Calculated properties

rev-vdW-DF2 gives trigonal SnHf₃S₇Se in P3m1, trigonal a ΔHf of -1.38 eV per atom.
PBEsol gives tetragonal In₅Ta₄Zn in P4/mmm, tetragonal a ΔHf of 0.21 eV per atom.
r2SCAN predicts that Ga2Sb2NP3 in P3m1 has a ΔHf of 0.08 eV per atom.
r2SCAN gives rhombohedral Mo₄C₃ in R-3m, rhombohedral a ΔHf of 0.00 eV per atom.
PET-MAD-S 1.6 (machine-learned potential) gives Rb2SrZn2S4 in C2/m a ΔHf of -1.49 eV per atom.
BEEF-vdW gives trigonal CuSc₂GeO₅ in P3m1, trigonal (remark: doubtful: it includes the strain energy of another functional's geometry) a ΔHf of -2.12 eV per atom.
WC gives cubic CoFeReGe in F-43m, cubic a ΔHf of 0.19 eV per atom.
PET-MAD-S 1.6 (machine-learned potential) gives tetragonal Mg₂SnCdTe₄ in I-4, tetragonal a ΔHf of -0.66 eV per atom.
r²SCAN+rVV10 gives Mg5S4Te in I-4 (remark: doubtful: it includes the strain energy of another functional's geometry) a ΔHf of -1.53 eV per atom.
PBE predicts that orthorhombic AlFeEr in Amm2, orthorhombic has a ΔHf of -0.32 eV per atom.
rVV10 gives trigonal MnMo₂S₂Se₄ in P3m1, trigonal (remark: not the ground state) a ΔHf of -0.56 eV per atom.
PBEsol gives orthorhombic SnTi₅ in Cmmm, orthorhombic a ΔHf of -0.22 eV per atom.